DFT results

Calculations on monoclinic Si₄N₄SO (Cm) with SevenNet-l3i5 (machine-learned potential) yield a shear modulus (Hill average) of 83.03 GPa, a Young's modulus (Hill average) of 206.8 GPa, a highest zone-centre vibration of the computed cell of 997.0 cm⁻¹, a Poisson's ratio (Hill average) of 0.245, a longitudinal speed of sound in a polycrystal of 9.360 km/s and a transverse speed of sound in a polycrystal of 5.437 km/s.

With MACE-MPA-0 (machine-learned potential), we obtain for orthorhombic ZrCo₂SiGe (Cmme) (superlattice with 2/2 periodicity) a shear modulus (Hill average) of 88.94 GPa, a Young's modulus (Hill average) of 230.5 GPa, a Poisson's ratio (Hill average) of 0.296, a longitudinal speed of sound in a polycrystal of 6.488 km/s, a transverse speed of sound in a polycrystal of 3.494 km/s and an elastic Debye temperature of 480.4 K.

With PET-MAD-S 1.6 (machine-learned potential), we obtain for orthorhombic ordered MoSi₀.₅Ge₁.₅ (Amm2) a shear modulus (Hill average) of 153.2 GPa, a Young's modulus (Hill average) of 351.7 GPa, a highest zone-centre vibration of the computed cell of 319.6 cm⁻¹, a Poisson's ratio (Hill average) of 0.148, a longitudinal speed of sound in a polycrystal of 6.676 km/s and a transverse speed of sound in a polycrystal of 4.291 km/s.

Calculations on CdHgTe2 (P3m1) (3 + 3 superlattice) with PET-OMat-S+D3(BJ) (machine-learned potential) yield a shear modulus (Hill average) of 12.63 GPa, a Young's modulus (Hill average) of 34.34 GPa, a Poisson's ratio (Hill average) of 0.360, a longitudinal speed of sound in a polycrystal of 2.924 km/s, a transverse speed of sound in a polycrystal of 1.368 km/s and an elastic Debye temperature of 140.2 K.

Calculations on orthorhombic GaAlS₂Te (Pmm2) (superlattice with 2/2 periodicity) with PET-OMat-S (machine-learned potential) yield a shear modulus (Hill average) of 18.69 GPa, a Young's modulus (Hill average) of 44.74 GPa, a Poisson's ratio (Hill average) of 0.197, a longitudinal speed of sound in a polycrystal of 3.711 km/s, a transverse speed of sound in a polycrystal of 2.280 km/s and an elastic Debye temperature of 250.8 K.

With PET-MAD-S 1.6 (machine-learned potential), we obtain for tetragonal Ga₂Y₆CN (P4/mmm) (superlattice with 1/1 periodicity) a shear modulus (Hill average) of 68.86 GPa, a Young's modulus (Hill average) of 166.4 GPa, a Poisson's ratio (Hill average) of 0.209, a longitudinal speed of sound in a polycrystal of 5.973 km/s, a transverse speed of sound in a polycrystal of 3.624 km/s and an elastic Debye temperature of 424.6 K.

Calculations on orthorhombic AuPd₃NiFe (Pmmm) (superlattice with 1/1 periodicity) with PET-OMat-S (machine-learned potential) yield a shear modulus (Hill average) of 56.41 GPa, a Young's modulus (Hill average) of 150.8 GPa, a Poisson's ratio (Hill average) of 0.336, a longitudinal speed of sound in a polycrystal of 4.376 km/s, a transverse speed of sound in a polycrystal of 2.173 km/s and an elastic Debye temperature of 297.0 K.

Calculations on HfTiAg2 (Pmm2) (3 + 3 superlattice) with MACE-MPA-0 (machine-learned potential) yield a shear modulus (Hill average) of 46.70 GPa, a Young's modulus (Hill average) of 124.1 GPa, a Poisson's ratio (Hill average) of 0.329, a longitudinal speed of sound in a polycrystal of 4.284 km/s, a transverse speed of sound in a polycrystal of 2.164 km/s and an elastic Debye temperature of 273.6 K.

Calculations on InBiTeSe (P3m1) (3 + 3 superlattice) with r²SCAN yield a shear modulus (Hill average) of 21.54 GPa, a Young's modulus (Hill average) of 53.02 GPa, a Poisson's ratio (Hill average) of 0.231, a longitudinal speed of sound in a polycrystal of 2.949 km/s, a transverse speed of sound in a polycrystal of 1.744 km/s and an elastic Debye temperature of 182.9 K.

With PET-MAD-S 1.6 (machine-learned potential), we obtain for BaCaPt4Bi2Sb2 (Pm) (1 + 1 superlattice) a shear modulus (Hill average) of 16.52 GPa, a Young's modulus (Hill average) of 46.40 GPa, a highest zone-centre vibration of the computed cell of 190.8 cm⁻¹, a Poisson's ratio (Hill average) of 0.404, a longitudinal speed of sound in a polycrystal of 3.063 km/s and a transverse speed of sound in a polycrystal of 1.227 km/s.

Calculations on TaNbAl6 (P4/nmm) (2 + 2 superlattice) with PET-OMAD-S (machine-learned potential) yield a shear modulus (Hill average) of 84.66 GPa, a Young's modulus (Hill average) of 205.3 GPa, a Poisson's ratio (Hill average) of 0.212, a longitudinal speed of sound in a polycrystal of 6.326 km/s, a transverse speed of sound in a polycrystal of 3.824 km/s and an elastic Debye temperature of 503.4 K.

With GGA-PBEsol, we obtain for CrHfN2 (I41/amd) a shear modulus (Hill average) of 152.3 GPa, a Young's modulus (Hill average) of 381.6 GPa, an elastic constant C11 of 535.7 GPa, an elastic constant C12 of 104.1 GPa, an elastic constant C13 of 109.0 GPa and an elastic constant C33 of 598.8 GPa.

Calculations on tetragonal Ni₂CoFe (P4/mmm) with PET-OMat-S (machine-learned potential) yield a shear modulus (Hill average) of 92.16 GPa, a Young's modulus (Hill average) of 237.7 GPa, an elastic constant C11 of 248.6 GPa, an elastic constant C12 of 177.2 GPa, an elastic constant C13 of 140.2 GPa and an elastic constant C33 of 282.7 GPa.

Calculations on tetragonal SnZnTi₆ (P4/mmm) (superlattice with 1/1 periodicity) with MACE-MPA-0 (machine-learned potential) yield a shear modulus (Hill average) of 36.87 GPa, a Young's modulus (Hill average) of 98.84 GPa and a Poisson's ratio (Hill average) of 0.340.

Calculations on monoclinic Hg₂CuBSe₂S₂ (C2) (superlattice with 1/1 periodicity) with MACE-MPA-0+D3(BJ) (machine-learned potential) yield a shear modulus (Hill average) of 16.14 GPa, a Young's modulus (Hill average) of 44.67 GPa, a highest zone-centre vibration of the computed cell of 574.4 cm⁻¹, a Poisson's ratio (Hill average) of 0.384, a longitudinal speed of sound in a polycrystal of 3.507 km/s and a transverse speed of sound in a polycrystal of 1.520 km/s.

Calculations on triclinic Al₂AuAg (P1̄) (superlattice with 2/2 periodicity) with MACE-MPA-0 (machine-learned potential) yield a shear modulus (Hill average) of 31.71 GPa, a Young's modulus (Hill average) of 85.25 GPa, a Poisson's ratio (Hill average) of 0.344, a longitudinal speed of sound in a polycrystal of 3.939 km/s, a transverse speed of sound in a polycrystal of 1.919 km/s and an elastic Debye temperature of 248.2 K.